Calculated properties

BaHfTi7O3N7 (I4/mmm) | r²SCAN | formation energy per atom -2.34 eV per atom
Ir₃NaSi₃Y (P4/nmm) | r²SCAN | density 9.25 g/cm3 | cohesive energy 6.00 eV per atom | D(E_F) 0.269 per eV per atom
O₁₂Pb₃TiZr₂ (Pc) | DD-RSH-CAM with spin-orbit coupling | calculated VBM–CBM gap 2.16 eV
CLuPtY₂ (C2/m) | r²SCAN | formation energy per atom -0.77 eV per atom
YAgTe2 (P-421m), neutral Te vacancy | r²SCAN+rVV10 | change in net magnetic moment per vacancy 0.00 μB
Cd₂PSb₃Sn₂ (C2) | r²SCAN+rVV10 | calculated VBM–CBM gap 0.08 eV
PbLaRhTiO6 (R3), Al on Ti's site | r²SCAN, against HSE06's band edges | acceptor level above the VBM 0.27 eV | depth of the defect's deepest level from the nearer band edge 0.27 eV
Bi₆CaSr (Fm-3m) | r²SCAN+rVV10 | magnetic moment 0.00 μB per atom
Fe3(BO3)2 (Pnnm) | HSE06 | mean atomic volume 9.9 Å^3/atom
O₁₉Sb₆Sr₄ (I4₁/amd) | r²SCAN | density 5.43 g/cm3 | decomposition energy (negative if stable) 71 meV atom⁻¹ | cohesive energy 4.74 eV per atom
AlHf₂N MAX phase (P6₃/mmc), (10-10) surface plane | r²SCAN | surface energy 1.74 J/m^2
Hf₂N₄Ti₃ (P-3m1) | r²SCAN | magnetic moment 0.00 μB per atom
BrInSn₂Te₂ (P2₁/m) | r²SCAN+rVV10 | bulk elastic modulus 25 GPa
Fe₂O₁₀Se₃ (P-1) | r²SCAN+U | calculated direct gap E_g^dir 2.53 eV
stannite Cu₂HgS₄Sn | r²SCAN+rVV10 | magnetic moment 0.00 μB per atom
GaAl2Se3 (P63/mcm) | r²SCAN+D4 | density 3.99 g/cm3 | decomposition energy (negative if stable) 58 meV atom⁻¹
Be₃Te₄Zn (P3m1), (11-20) surface plane | r²SCAN+rVV10 | surface energy 0.44 J/m^2
Al₂O₁₃V₄ (C2/m) | HSE06 | calculated direct gap E_g^dir 2.53 eV | density 3.54 g/cm3 | decomposition energy (negative if stable) 37 meV atom⁻¹
Ga₄S₃Se₅Zn₂ (P2₁) | r²SCAN+rVV10 | bulk elastic modulus 52 GPa
BIrNa₂ (Immm) | r²SCAN | magnetic moment 0.00 μB per atom
diaspore (AlHO₂) | r²SCAN | density 3.38 g/cm3 | cohesive energy 5.40 eV per atom; vs experiment: density 3.4 g/cm³ (diaspore)
Ge₂RuS₁₄Sm₆ (P3), H interstitial | r²SCAN, against HSE06's band edges (remark: 4f levels left out) | donor ionisation energy (E_C − E_D) 1.10 eV | acceptor level above the VBM 1.12 eV | depth of the defect's deepest level from the nearer band edge 1.10 eV | formation energy of H_i⁺ at the VBM 0.44 eV
HfMg₂O₄ (P4₁22) | r²SCAN+rVV10 | magnetic moment 0.00 μB per atom
AuHgPd₂ (P4/mmm), (101) surface plane | r²SCAN | vacuum work function 4.85 eV